HSE06 on r2SCAN+rVV10 geometries run on freestanding ZrO2 membrane with (001) faces and 4 cation layers, derived from the polar oIII polymorph (Pca2_1), P ∥ c, 1×2 cell, 1 O²⁻ moved (P− face → P+ face) per 53 Å² (remark: not checked against measurements; it may have no barrier to the lower form; rough, as the bare film leaves this phase; only metastable) finished: energy change from the bare film (per pair of charges put on the faces, negative if favorable) = 2.954 eV
one-shot HSE06 on r2SCAN+rVV10 orbitals and geometries run on freestanding HfO2 membrane with (111) faces and 2 cation layers, derived from the polar oIII polymorph (Pca2_1), polar c axis, coverage of 4 H2O per 45 Å² on each face (remark: the same calculation in r2SCAN+rVV10 missed its lab check; includes the effect of the field from its faces' net charge) finished: energy change from the bare film (per H2O taken up, negative if favorable) = -0.989 eV
HSE06 on r2SCAN+rVV10 geometries run on a free-standing (001) film of 6 cation layers cut from polar orthorhombic (Pca21) Hf0.5Zr0.5O2, polar axis c, Hf and Zr in alternate planes, with 1 × (F⁻ added on the positive face and H⁺ added on the negative face) per 26 Å² cell (remark: not checked against measurements; rough, as the bare film leaves this phase) finished: energy change from the bare film (per pair of charges put on the faces, taking up HF, negative if favorable) = -0.986 eV